First-principles data

At2Cd in No. 166, at 1 gigapascals; rVV10; computed E_g: 0.9 eV